Simulation summary

Q: What does r²SCAN+rVV10 give for the reaction [C2H3O2]* + AlMe2(OiPr) → Me* + [C2H3O2]AlMe(OiPr)* (AlMe2(OiPr) = isopropoxodimethylaluminium) at a full inhibitor layer of acetic acid (bound by AcOH → C2H3O2* + ½ H2; 7.6 per nm²) on clean (0001) facet of Ru (1.57 nm² supercell)?
A: The Bader charge of the reacting Ru atom at the transition state is 0.17 e, the Bader charge of the reacting O atom at the transition state is -1.26 e, the Bader charge of the reacting Al atom at the transition state is 2.48 e and the Bader charge of the reacting C atom at the transition state is -0.46 e.

Q: What does r²SCAN+rVV10 give for the reaction HfCl4 → HfCl3* + Cl* at a full inhibitor layer of acetic acid (bound by AcOH + OH* → C2H3O2* + H2O; 3.8 per nm²), less one molecule per cell, on non-crystalline RuO₂ skin on Ru(0001) carrying 3.8 OH groups per nm² (native oxide of ruthenium, modelled) (1.57 nm² supercell) (remark: one patch of a glass that a learned potential made; the reference layer relaxed to a lower form)?
A: The Bader charge of the reacting Ru atom at the transition state is 1.20 e, the Bader charge of the reacting Hf atom at the transition state is 2.54 e and the Bader charge of the reacting Cl atom at the transition state is -0.50 e.